Formula; Symmetry; Theory; Enthalpy of formation [eV/atom]
Cs₂ZrSnTe₄; P2/m; r2SCAN+rVV10; -1.0
half-Heusler ZrNiBi; -; DFT-r2SCAN; -0.4
Na₃MnO₄; Pmn2₁; DFT-r2SCAN; -1.9
Bi2Mn(TeO6)(SeO4)2; P-31c; r2SCAN+rVV10; -1.1
AgZnInTe₃; Cm; r2SCAN+rVV10; -0.4
Ti3C2Sb2; R-3m; DFT-r2SCAN; -0.8
CeCu₃Al₄O₁₂; Im3̄; DFT-r2SCAN; -2.4
Ag2CdGeTe4; I-42m; r2SCAN+rVV10; -0.2
Ba₂Sc₈Co₃Ir₅; I4/mmm; DFT-r2SCAN; -0.7
Ni₃InSbS₂; R3̄m; DFT-r2SCAN; -0.4
GdSc₁₅O₂₄; C2; DFT-r2SCAN; -3.8
ThCu₄Ag; F4̄3m; DFT-r2SCAN; -0.2